First-principles data

Ag3SeO4F (P-43m, cubic) was studied in r²SCAN (remark: signs depend on the cell's orientation), where its piezo coefficient d14 equals 84.0 pC/N.
MoGaO4 (I4_1md, tetragonal) (at 300 K) was studied in r²SCAN+U, where its a-axis lattice thermal conductivity equals 12 W/(m·K), its b-axis lattice thermal conductivity equals 12 W/(m·K) and its lattice thermal conductivity κl in the c direction equals 12 W/(m·K).
MnCr2Se3S (Cm) was studied in r²SCAN, where its √⟨u²⟩ per Cartesian component for Mn at 298 K equals 0.102 Å, its √⟨u²⟩ per Cartesian component for Cr at 298 K equals 0.078 Å, its √⟨u²⟩ per Cartesian component for Se at 298 K equals 0.082 Å and its √⟨u²⟩ per Cartesian component for S at 298 K equals 0.083 Å.
La2O4 (Amm2, orthorhombic) was studied in r²SCAN, where its Kurtz–Perry effective second-harmonic generation coefficient dKP equals 2.31 pm/V, its maximum SHG coefficient d for parallel pump and harmonic polarizations equals 3.42 pm/V and its Miller δ equals 0.078 pm/V.